First-principles data

Calculations on ordered Zn0.25Cd0.75O (P-43m) with PBEsol yield a D_calc of 6.434 g/cm³, a mean nearest-neighbour distance of 2.062 Å, a length of lattice vector a of 4.938 Å, an average nearest-neighbor distance around Zn (CN = 4) of 1.981 Å and an average nearest-neighbor distance around Cd (CN = 4) of 2.196 Å. Calculations on Ca2CdC3N6 (C2/m) with PBEsol yield a D_calc of 3.122 g/cm³, a mean nearest-neighbour distance of 1.529 Å, a length of lattice vector a of 6.252 Å, a unit-cell parameter b of 10.80 Å, a lattice parameter c of 5.343 Å and a lattice angle β of the conventional cell of 112.8 °.